Calculated properties

ScCuRbSe₃ [P2₁/m, No. 11] / DFT-HSE06 / calculated band gap: 0.0 eV
C₉H₁₅F₃O₃ [P6₃, No. 173] / DFT-HSE06 / calculated band gap: 6.5 eV
HgNa₅F₈ [I-4, No. 82] / DFT-HSE06 / calculated band gap: 1.7 eV
Tl6I5Br [C2/m] / DFT-HSE06 / calculated band gap: 2.6 eV
Ru₄Ti₃Ge [Pmmm, No. 47] / DFT-HSE06 / calculated band gap: 0.0 eV
In₃CuY₄ [P4/mmm, No. 123] / DFT-r2SCAN / calculated band gap: 0.0 eV
Al₃Co₁₄Pr₂ [R-3m, No. 166] / DFT-r2SCAN (remark: 4f levels left out) / calculated band gap: 0.0 eV
Hf3ZrGe2 [Fmm2] / DFT-r2SCAN / calculated band gap: 0.0 eV
NpSrAs₂ [R-3m, No. 166] / DFT-HSE06 / calculated band gap: 0.0 eV
CrFeCoO₄ [P4₁, No. 76] / DFT-HSE06 / calculated band gap: 3.0 eV
CrAsP [C2/m] / DFT-HSE06 / calculated band gap: 0.0 eV
CuRbCsAs [Ama2, No. 40] / DFT-HSE06 / calculated band gap: 1.8 eV
LiAc4PtO8 [Cmmm] / DFT-HSE06 / calculated band gap: 1.6 eV
WPaCsO₆ [Imma, No. 74] / DFT-r2SCAN / calculated band gap: 2.4 eV
Tl3ScSb2Se6 [C2/m] / DFT-HSE06 / calculated band gap: 1.0 eV
C₁₄H₁₉N [P-1, No. 2] / DFT-HSE06 / calculated band gap: 4.8 eV
LiCmTe₂ [R-3m, No. 166] / r2SCAN+rVV10 / calculated band gap: 1.3 eV
Na21Ba14CaN6 [C2/m] / DFT-r2SCAN / calculated band gap: 0.0 eV
orthorhombic caesium dihydrogen arsenate / GW (G0W0@r2SCAN) / calculated band gap: 7.7 eV
C₁₄H₁₅N₃O₄S [P-1, No. 2] / r2SCAN+rVV10 / calculated band gap: 1.9 eV
Rb2LiYSb2 [Ibam] / DFT-HSE06 / calculated band gap: 1.5 eV
AgCdGaTe3 [Cm] / DFT-HSE06 / calculated band gap: 0.8 eV
TaAgS₃ [P2₁/m, No. 11] / DFT-HSE06 / calculated band gap: 0.7 eV
ScBi₂Cs₃S₆ [C2/m, No. 12] / DFT-HSE06 / calculated band gap: 2.5 eV